{"formula": "MgO(100) (clean surface)", "case": "N atom (bonded to 2 C and Si, and to Mg of the surface; one of 2 alike) of intact adsorbed SiMe2(NMe2)2, surface coverage 0.71 nm⁻²", "xc": "r2SCAN+rVV10", "N–C bond length [Å]": 1.48, "N–Si bond length [Å]": 1.78, "N–Mg bond length to the surface [Å]": 2.47, "height above the topmost non-hydrogen atom of the adsorbate-free surface [Å]": 2.6}
{"formula": "clean C54 TiSi2(001) surface", "case": "N atom (bonded to C and W, and to Ti of the surface) of intact adsorbed W(NtBu)2(NMe2)2, surface coverage 0.64 nm⁻²", "xc": "r2SCAN+rVV10", "remark": "the thin slab distorts; the surface is metastable, as it has a lower form; partly dissociated, with a bond stretched by over 18%; a bond of the surface opens", "N–C bond length [Å]": 1.49, "N–W bond length [Å]": 2.04, "N–Ti bond length to the surface [Å]": 1.90, "height above the topmost non-hydrogen atom of the adsorbate-free surface [Å]": 2.1}
{"formula": "β-Si3N4 (0001) facet functionalized with NH2 at 6.0/nm² and NH at 6.0/nm²", "case": "N atom (in a molecule with no bond to the surface; bonded to 2 C and Sn; accepting an H bond from N; one of 4 alike) of intact adsorbed Sn(NMe2)4, surface coverage 0.67 nm⁻²", "xc": "r2SCAN+rVV10", "N–C bond length [Å]": 1.45, "N–Sn bond length [Å]": 2.02, "hydrogen-bond distance to the H of the donor N–H group [Å]": 2.18, "height above the topmost non-hydrogen atom of the adsorbate-free surface [Å]": 2.9}